Relaxed structures from a DFT study of the Ga vacancy at the As core of the perfect 60° dislocation in GaAs (F-43m)

They can include metastable forms and reference structures, such as a clean host or a free molecule. Learned potentials proposed many of the starting structures, and made any amorphous part.

The defect in the dipole's cell (As288Ga287, charge -1), relaxed in r2SCAN:
575
Lattice="18.9511 -19.7375 -0.8986 22.6495 19.7375 0.508 0 0 16.0337" pbc="T T T"
As 24.824 -0.43 -0.225
As 23.016 -3.707 0.019
Ga 18.333 -2.879 0.012
Ga 25.32 -2.866 0.019
Ga 23.184 -6.169 0.146
As 16.099 -3.776 0.118
As 20.654 -16.86 0.205
Ga 23.037 -16.028 0.197
As 23.196 -13.559 0.234
Ga 25.562 -12.767 0.249
As 25.612 -10.273 0.233
Ga 20.934 -9.451 0.225
As 20.878 -6.991 0.17
As 27.961 -6.915 0.211
Ga 16.282 -6.207 0.241
As 30.339 -3.43 0.191
Ga 16.129 -16.037 0.267
As 16.281 -13.583 0.329
Ga 18.586 -12.74 0.266
As 18.628 -10.284 0.271
Ga 27.958 -9.435 0.274
Ga 30.303 -5.989 0.273
As 11.189 -0.663 0.348
Ga 14.077 -9.492 0.396
As 14.025 -7.071 0.412
Ga 11.653 -3.038 0.412
As 11.788 -10.29 0.514
Ga 32.879 -2.736 0.493
Ga 9.476 -6.367 0.628
As 7.165 -7.048 0.724
As 9.476 -3.986 0.746
As 40.44 -0.436 0.657
As 33.505 -0.314 0.735
Ga 35.916 0.446 0.69
As 36.465 2.869 0.837
Ga 5.204 -2.85 0.858
As 5.748 -0.437 1.043
Ga 8.185 0.334 1.013
Ga 1.219 0.44 1.032
Ga 32.138 3.973 1.007
Ga 34.447 7.042 0.962
As 8.839 2.751 1.124
As 29.903 3.113 1.143
As 32.132 6.361 1.059
As 11.321 5.999 1.248
Ga 27.561 7.077 1.24
Ga 29.816 10.283 1.165
Ga 11.38 3.441 1.254
Ga 13.656 6.918 1.323
As 13.661 9.445 1.274
As 27.524 9.497 1.256
Ga 16.004 10.27 1.346
Ga 22.977 10.284 1.349
Ga 25.344 13.595 1.335
Ga 25.441 3.745 1.411
As 18.405 6.151 1.406
As 25.312 6.19 1.352
Ga 20.709 6.982 1.402
As 20.673 9.445 1.374
As 23.038 12.741 1.376
As 16.068 12.761 1.352
Ga 18.429 13.558 1.394
As 25.529 16.045 1.407
As 16.253 2.83 1.462
As 23.207 2.861 1.503
Ga 18.552 3.682 1.491
As 18.629 16.022 1.455
Ga 21.006 16.865 1.46
As 14.461 -0.541 1.579
Ga 16.692 0.382 1.681
Ga 23.625 0.423 1.739
As 21.375 -0.442 1.761
As 28.276 -0.353 1.774
As 19.519 -3.72 2.037
Ga 21.795 -2.881 1.996
As 26.604 -3.651 2.067
Ga 14.944 -2.924 2.099
Ga 28.95 -2.766 2.124
Ga 30.271 0.906 2.066
Ga 19.544 -16.023 2.216
Ga 22.046 -12.733 2.238
As 22.097 -10.267 2.231
Ga 24.428 -9.451 2.226
As 17.429 -7.02 2.246
As 24.392 -6.974 2.166
Ga 19.705 -6.171 2.169
Ga 26.718 -6.13 2.189
As 17.206 -16.883 2.257
As 19.714 -13.563 2.262
Ga 15.187 -12.732 2.35
As 29.123 -10.319 2.294
Ga 17.491 -9.463 2.285
As 31.48 -6.884 2.308
As 15.206 -10.299 2.386
Ga 12.876 -6.263 2.427
As 12.761 -3.851 2.409
Ga 10.642 -9.519 2.541
Ga 33.858 -6.121 2.452
As 34.019 -3.634 2.504
As 10.619 -7.121 2.603
Ga 36.458 -2.862 2.566
As 36.974 -0.431 2.681
Ga 39.358 0.421 2.667
Ga 6.081 -6.2 2.753
As 6.173 -3.77 2.848
Ga 8.475 -3.079 2.795
Ga 32.574 0.734 2.784
Ga 35.466 3.79 2.862
As 35.543 6.213 2.945
As 2.291 -0.414 3.03
As 33.174 3.09 2.979
As 9.074 -0.716 3.068
Ga 4.679 0.433 3.05
As 5.218 2.863 3.097
Ga 7.671 3.614 3.132
Ga 30.997 7.118 3.088
As 30.967 9.519 3.146
Ga 28.759 3.906 3.166
As 7.768 6.11 3.158
As 28.718 6.314 3.227
Ga 10.149 6.882 3.235
As 12.674 2.705 3.317
As 24.115 9.459 3.346
Ga 12.491 10.319 3.258
Ga 26.396 10.31 3.277
As 26.433 12.745 3.325
As 26.596 2.916 3.422
Ga 14.995 3.63 3.428
As 14.88 6.12 3.355
As 21.882 6.161 3.412
Ga 17.205 6.964 3.397
Ga 24.159 7.009 3.361
As 17.182 9.444 3.36
Ga 19.511 10.264 3.378
As 19.578 12.731 3.395
Ga 21.909 13.566 3.39
Ga 24.452 16.892 3.428
Ga 13.165 0.237 3.464
As 19.765 2.858 3.524
Ga 22.036 3.704 3.494
As 22.112 16.024 3.452
As 17.912 -0.445 3.734
Ga 20.168 0.411 3.721
Ga 27.047 0.501 3.728
As 24.829 -0.431 3.786
As 23.015 -3.707 4.031
Ga 18.34 -2.878 4.022
Ga 25.321 -2.867 4.029
As 16.103 -3.751 4.124
As 20.652 -16.862 4.209
Ga 23.034 -16.026 4.205
As 23.195 -13.558 4.238
As 25.612 -10.273 4.237
Ga 20.934 -9.452 4.235
As 20.878 -6.991 4.182
As 27.962 -6.913 4.214
Ga 16.274 -6.189 4.247
Ga 23.185 -6.17 4.156
As 30.34 -3.429 4.198
Ga 16.129 -16.035 4.276
As 16.281 -13.58 4.34
Ga 25.562 -12.767 4.257
Ga 18.587 -12.741 4.277
As 18.629 -10.286 4.285
Ga 27.958 -9.433 4.277
Ga 30.304 -5.987 4.281
Ga 14.073 -9.476 4.403
As 14.017 -7.054 4.414
Ga 11.651 -3.01 4.447
As 11.143 -0.638 4.409
As 11.789 -10.285 4.523
Ga 32.88 -2.735 4.502
Ga 9.478 -6.361 4.633
As 7.167 -7.046 4.733
As 40.43 -0.438 4.66
As 33.508 -0.313 4.744
Ga 35.92 0.447 4.699
As 9.477 -3.981 4.757
As 36.466 2.87 4.845
Ga 5.18 -2.853 4.881
Ga 1.201 0.44 5.036
Ga 32.139 3.973 5.016
Ga 34.447 7.047 4.97
As 5.722 -0.44 5.063
Ga 8.16 0.327 5.072
As 8.832 2.744 5.146
As 32.133 6.362 5.068
As 29.903 3.113 5.153
Ga 27.561 7.078 5.249
Ga 29.816 10.285 5.172
Ga 11.375 3.438 5.297
As 11.319 5.999 5.264
Ga 13.652 6.921 5.338
As 13.66 9.447 5.283
As 27.525 9.498 5.265
Ga 25.337 13.591 5.346
Ga 25.441 3.745 5.422
As 18.404 6.153 5.417
As 25.313 6.19 5.361
Ga 20.708 6.982 5.412
As 20.671 9.445 5.384
Ga 16.004 10.271 5.357
Ga 22.975 10.283 5.358
As 23.033 12.739 5.386
As 16.069 12.762 5.361
Ga 18.43 13.557 5.403
As 25.513 16.041 5.422
As 16.25 2.834 5.482
As 23.207 2.862 5.516
Ga 18.549 3.684 5.504
As 18.63 16.022 5.463
Ga 21.008 16.862 5.468
As 14.462 -0.533 5.584
Ga 16.691 0.384 5.691
Ga 23.622 0.423 5.746
As 21.369 -0.439 5.768
As 28.278 -0.354 5.786
Ga 21.792 -2.879 6.006
As 19.514 -3.714 6.052
As 26.608 -3.653 6.076
Ga 14.941 -2.912 6.113
Ga 28.953 -2.767 6.132
Ga 30.272 0.908 6.079
Ga 19.547 -16.027 6.225
Ga 22.05 -12.737 6.247
As 22.1 -10.27 6.239
Ga 24.431 -9.453 6.233
As 24.394 -6.976 6.174
Ga 19.701 -6.167 6.178
Ga 26.721 -6.133 6.197
As 17.208 -16.886 6.264
As 19.718 -13.567 6.27
As 29.12 -10.306 6.297
Ga 17.487 -9.453 6.293
As 17.421 -7.006 6.254
As 31.481 -6.88 6.315
Ga 15.186 -12.722 6.359
As 15.201 -10.285 6.395
Ga 12.874 -6.253 6.436
As 12.758 -3.843 6.445
Ga 10.641 -9.513 6.549
Ga 33.859 -6.118 6.461
As 34.022 -3.633 6.512
As 10.618 -7.116 6.61
Ga 36.46 -2.861 6.575
As 36.979 -0.431 6.691
Ga 39.364 0.418 6.68
Ga 6.08 -6.197 6.761
Ga 8.474 -3.075 6.803
Ga 32.576 0.734 6.792
As 6.17 -3.77 6.861
Ga 35.468 3.792 6.869
As 2.26 -0.415 7.035
Ga 4.631 0.441 7.049
As 33.175 3.091 6.988
As 35.544 6.215 6.952
As 9.024 -0.709 7.128
As 5.206 2.863 7.102
Ga 30.998 7.12 7.096
Ga 7.66 3.613 7.151
Ga 28.76 3.908 7.174
As 7.764 6.112 7.164
As 28.719 6.315 7.235
Ga 10.14 6.902 7.241
As 30.968 9.521 7.154
As 12.663 2.692 7.349
Ga 12.491 10.324 7.266
Ga 26.395 10.31 7.286
As 26.432 12.745 7.334
As 26.597 2.917 7.432
Ga 14.973 3.631 7.446
As 14.874 6.123 7.366
As 21.879 6.16 7.422
Ga 17.2 6.964 7.409
Ga 24.157 7.008 7.37
As 17.18 9.444 7.37
As 24.114 9.458 7.355
Ga 19.509 10.263 7.389
As 19.577 12.73 7.406
Ga 21.906 13.565 7.402
Ga 24.445 16.888 7.445
Ga 13.231 0.22 7.523
As 19.756 2.856 7.537
Ga 22.029 3.703 7.504
As 22.107 16.022 7.465
As 17.899 -0.442 7.749
Ga 20.156 0.409 7.73
Ga 27.044 0.501 7.736
As 24.825 -0.43 7.794
As 23.018 -3.707 8.036
Ga 18.323 -2.871 8.035
Ga 25.322 -2.867 8.036
As 20.652 -16.862 8.222
Ga 23.035 -16.031 8.217
As 23.198 -13.561 8.249
As 25.613 -10.272 8.247
Ga 20.936 -9.452 8.241
As 20.88 -6.992 8.186
As 27.962 -6.914 8.225
Ga 23.186 -6.17 8.162
As 16.078 -3.738 8.15
As 30.341 -3.43 8.208
Ga 16.131 -16.038 8.281
As 16.284 -13.584 8.341
Ga 25.564 -12.766 8.264
Ga 18.589 -12.742 8.282
As 18.631 -10.286 8.287
Ga 27.959 -9.435 8.287
Ga 16.271 -6.175 8.261
Ga 30.305 -5.988 8.29
Ga 14.07 -9.464 8.417
As 14.01 -7.035 8.432
As 11.158 -0.624 8.377
As 11.789 -10.284 8.529
Ga 11.615 -2.994 8.459
Ga 32.882 -2.736 8.51
Ga 9.475 -6.35 8.636
As 7.167 -7.046 8.739
As 40.435 -0.437 8.677
Ga 35.921 0.446 8.707
As 9.456 -3.975 8.778
As 33.51 -0.314 8.751
Ga 5.187 -2.854 8.899
As 36.467 2.869 8.852
As 5.659 -0.436 9.049
Ga 32.14 3.975 9.024
Ga 34.449 7.047 8.978
Ga 1.21 0.44 9.059
As 8.8 2.709 9.144
As 32.134 6.364 9.077
Ga 8.07 0.26 9.167
As 29.904 3.115 9.161
Ga 29.816 10.286 9.179
Ga 11.325 3.454 9.312
As 11.306 6.014 9.256
Ga 13.642 6.921 9.348
Ga 27.561 7.079 9.257
As 13.658 9.449 9.29
As 27.525 9.499 9.274
Ga 25.44 3.745 9.43
As 18.396 6.148 9.428
As 25.313 6.19 9.37
Ga 20.701 6.979 9.421
As 20.669 9.443 9.394
Ga 16.001 10.273 9.366
Ga 22.973 10.281 9.368
As 23.034 12.738 9.397
As 16.068 12.763 9.37
Ga 18.429 13.558 9.413
Ga 25.338 13.591 9.357
As 25.518 16.039 9.436
As 16.226 2.824 9.492
As 23.206 2.861 9.523
Ga 18.525 3.678 9.514
As 18.629 16.023 9.473
Ga 21.006 16.864 9.481
As 14.37 -0.462 9.728
Ga 16.627 0.366 9.695
As 21.364 -0.441 9.776
As 28.276 -0.353 9.793
Ga 23.617 0.422 9.755
Ga 21.794 -2.88 10.01
As 19.52 -3.717 10.052
As 26.606 -3.652 10.084
Ga 14.926 -2.825 10.128
Ga 28.951 -2.767 10.14
Ga 30.272 0.907 10.082
Ga 19.546 -16.025 10.235
As 22.1 -10.268 10.247
Ga 24.431 -9.452 10.242
As 24.394 -6.974 10.182
Ga 19.705 -6.168 10.182
Ga 26.72 -6.132 10.206
As 17.207 -16.884 10.273
As 19.718 -13.565 10.278
Ga 22.05 -12.735 10.254
As 29.121 -10.31 10.311
Ga 17.493 -9.46 10.297
As 17.428 -7.015 10.254
As 31.48 -6.882 10.325
Ga 15.189 -12.735 10.36
As 15.21 -10.302 10.39
Ga 12.86 -6.276 10.472
Ga 33.858 -6.119 10.47
As 12.739 -3.843 10.478
As 34.02 -3.633 10.522
Ga 10.641 -9.527 10.557
As 10.609 -7.128 10.61
Ga 36.458 -2.861 10.584
As 36.976 -0.43 10.701
Ga 39.36 0.42 10.69
Ga 6.093 -6.179 10.765
Ga 8.5 -2.916 10.793
Ga 32.576 0.733 10.798
As 6.222 -3.754 10.873
Ga 35.468 3.789 10.877
As 9.323 -0.65 11.017
As 33.175 3.089 10.995
As 35.545 6.211 10.959
As 2.28 -0.414 11.06
Ga 4.666 0.432 11.085
As 5.213 2.862 11.116
Ga 7.669 3.619 11.138
Ga 30.996 7.119 11.105
Ga 28.759 3.907 11.183
As 7.764 6.115 11.175
As 28.718 6.315 11.243
Ga 10.143 6.896 11.244
As 30.966 9.52 11.162
As 12.565 2.622 11.32
Ga 12.491 10.322 11.274
Ga 26.399 10.316 11.294
As 26.444 12.752 11.343
As 26.596 2.917 11.439
Ga 14.889 3.568 11.442
As 14.858 6.091 11.367
As 21.879 6.159 11.429
Ga 17.179 6.952 11.415
Ga 24.157 7.01 11.378
As 17.176 9.438 11.377
As 24.118 9.46 11.364
Ga 19.504 10.261 11.397
As 19.576 12.729 11.414
Ga 21.906 13.566 11.41
Ga 12.533 -0.051 11.543
As 19.754 2.852 11.538
Ga 22.026 3.701 11.51
As 22.108 16.023 11.475
Ga 24.445 16.892 11.454
As 17.89 -0.452 11.746
Ga 20.145 0.404 11.736
Ga 27.043 0.501 11.744
As 24.825 -0.43 11.802
As 23.016 -3.707 12.045
Ga 18.33 -2.877 12.033
Ga 25.321 -2.867 12.045
As 16.093 -3.749 12.127
As 20.652 -16.861 12.232
Ga 23.036 -16.027 12.223
As 20.879 -6.991 12.195
As 27.961 -6.914 12.234
Ga 23.185 -6.169 12.171
As 30.339 -3.43 12.216
Ga 16.13 -16.037 12.292
As 23.197 -13.558 12.259
Ga 25.563 -12.765 12.273
Ga 18.588 -12.742 12.291
As 18.631 -10.287 12.296
As 25.612 -10.272 12.257
Ga 20.936 -9.452 12.25
Ga 27.958 -9.435 12.297
Ga 16.281 -6.182 12.255
Ga 30.304 -5.988 12.298
As 16.282 -13.583 12.352
Ga 14.081 -9.504 12.411
As 14.036 -7.086 12.422
As 11.789 -10.293 12.537
As 11.701 -2.821 12.515
Ga 32.879 -2.735 12.519
Ga 9.514 -6.35 12.646
As 7.189 -7.017 12.747
As 9.524 -3.942 12.74
As 40.433 -0.436 12.686
Ga 35.919 0.447 12.717
As 33.507 -0.313 12.76
Ga 5.196 -2.84 12.881
Ga 8.254 0.299 12.944
As 36.466 2.87 12.862
Ga 32.139 3.97 13.032
Ga 34.447 7.039 12.986
As 5.783 -0.438 13.066
Ga 1.207 0.44 13.068
As 32.133 6.359 13.084
As 8.826 2.745 13.153
As 29.903 3.111 13.168
Ga 29.829 10.305 13.188
Ga 11.348 3.48 13.26
As 11.312 6.023 13.28
Ga 13.652 6.921 13.343
Ga 27.565 7.087 13.264
As 13.66 9.447 13.3
As 27.535 9.51 13.281
Ga 25.442 3.748 13.436
As 18.393 6.137 13.428
As 25.316 6.195 13.377
Ga 20.698 6.974 13.427
As 20.669 9.439 13.399
Ga 16.003 10.272 13.371
Ga 22.973 10.282 13.374
As 23.037 12.739 13.403
As 16.068 12.762 13.379
Ga 18.429 13.558 13.42
Ga 25.343 13.596 13.361
As 25.526 16.045 13.439
As 14.422 -0.609 13.54
As 16.221 2.792 13.477
As 23.208 2.863 13.529
Ga 18.519 3.663 13.512
As 18.628 16.023 13.482
Ga 21.005 16.865 13.489
Ga 16.633 0.332 13.708
As 21.363 -0.44 13.781
As 28.275 -0.355 13.801
Ga 23.617 0.423 13.761
Ga 21.792 -2.879 14.019
As 19.517 -3.717 14.06
As 26.605 -3.653 14.093
Ga 14.959 -2.913 14.141
Ga 28.95 -2.768 14.149
Ga 30.27 0.905 14.094
Ga 19.545 -16.023 14.244
As 24.393 -6.975 14.191
Ga 19.704 -6.168 14.192
Ga 26.72 -6.133 14.215
As 17.207 -16.883 14.283
As 19.716 -13.564 14.288
Ga 22.048 -12.735 14.264
As 22.099 -10.268 14.257
As 29.121 -10.309 14.322
Ga 17.491 -9.459 14.305
Ga 24.43 -9.452 14.252
As 17.426 -7.014 14.261
As 31.48 -6.882 14.334
Ga 15.188 -12.734 14.373
As 15.208 -10.301 14.407
Ga 12.879 -6.35 14.44
As 12.781 -3.939 14.426
Ga 33.858 -6.119 14.478
As 34.019 -3.633 14.529
Ga 10.636 -9.535 14.565
As 10.609 -7.138 14.631
Ga 36.457 -2.86 14.592
As 36.975 -0.429 14.71
Ga 39.36 0.421 14.699
Ga 6.091 -6.193 14.776
Ga 8.506 -3.054 14.818
Ga 32.574 0.733 14.809
As 6.2 -3.763 14.855
Ga 35.466 3.789 14.886
As 9.12 -0.697 15.046
As 33.174 3.089 15.005
As 35.544 6.211 14.969
As 2.298 -0.415 15.056
Ga 4.695 0.431 15.061
As 5.216 2.865 15.123
Ga 7.664 3.617 15.145
Ga 30.994 7.114 15.111
Ga 28.759 3.905 15.19
As 7.765 6.114 15.184
As 30.962 9.514 15.17
As 12.669 2.688 15.315
As 28.716 6.312 15.251
Ga 10.142 6.898 15.261
Ga 12.492 10.321 15.283
Ga 26.4 10.314 15.301
As 26.441 12.75 15.348
As 26.595 2.916 15.446
Ga 14.981 3.62 15.439
As 14.877 6.114 15.375
As 21.88 6.16 15.435
Ga 17.201 6.959 15.419
Ga 24.158 7.01 15.384
As 17.181 9.441 15.384
As 24.118 9.46 15.37
Ga 19.509 10.262 15.403
As 19.578 12.73 15.421
Ga 21.908 13.566 15.416
Ga 13.22 0.208 15.453
As 19.756 2.85 15.542
Ga 22.028 3.701 15.516
As 22.11 16.024 15.481
Ga 24.449 16.893 15.456
As 17.91 -0.454 15.759
Ga 20.162 0.404 15.751
Ga 27.042 0.501 15.751
